Simulation summary

NiAs-type nickel bismuthide was studied in r²SCAN, where its K0 equals 102 GPa. LaRu2Si (space group Cmcm) was studied in r2SCAN+rVV10, where its magnetization M equals 0.0 Bohr magnetons per atom. Within r²SCAN, K4Zn5Mo6O25 (space group R3) is found to have a calculated Eg^dir of 3.72 eV. Rh4Pd2Be5 (space group Cmmm) was studied in r²SCAN, where its D_calc equals 8.88 g/cm^3, its decomposition energy (negative if stable) equals 109 meV/atom, its cohesive energy Ec equals 4.95 eV per atom and its density of states at the Fermi level equals 0.49 per eV per atom. Within r2SCAN+rVV10, the (101) Bi23MoAs8Te24 surface (space group P1) (remark: may be polar) is found to have a surface energy of 0.4 J/m^2. Within r2SCAN+rVV10, BaLa7As6TeS (space group Pmmm) is found to have a shear elastic modulus of 39 GPa and a Young's modulus E of 98 GPa. Within r²SCAN, claudetite As2O3 (space group P21/c) is found to have a shear elastic modulus of 10 GPa and a Young's modulus E of 25 GPa. In the lab, As2O3 (amorphous) shows a shear modulus of 4.5 GPa and a Young's modulus of 11.9 GPa. A H_i center in CuHg3Be3AlTe8 (space group P-4) was studied in the study of a defect (r2SCAN+rVV10, against HSE06's band edges), where its ΔEf of the defect at midgap under optimal growth conditions for its formation equals 1.97 eV. CsPr2Te2I3 (space group Cmcm) was studied in r²SCAN, where its formation enthalpy equals -1.7 eV per atom. Within r2SCAN+rVV10, KZr8Ge8Sb4Te4 (space group Cmmm) is found to have an average surface energy of the equilibrium crystal shape of 0.64 J/m^2, a relative area of the most exposed facet family in the Wulff construction of 61 %, a degree of flatness of the equilibrium particle shape of 3.75, an elongation of the Wulff shape of 1.01, a Wadell sphericity of the Wulff polyhedron of 0.71 and a formation energy of a 5 nm nanoparticle of -0.669 eV per atom. Hg2InGa2AlS8 (space group P-4) was studied in HSE06+D3, where its calculated Eg^dir equals 2.72 eV, its bandgap calculated with spin–orbit coupling (SOC) equals 2.70 eV, its D_calc equals 4.99 g/cm^3 and its decomposition energy (negative if stable) equals 27 meV/atom. Within r²SCAN, Ba2Ti3TaAs4O2 (space group Pmmm) is found to have a D_calc of 6.30 g/cm^3, a decomposition energy (negative if stable) of 58 meV/atom, a cohesive energy Ec of 5.29 eV per atom and a density of states at the Fermi level of 0.31 per eV per atom.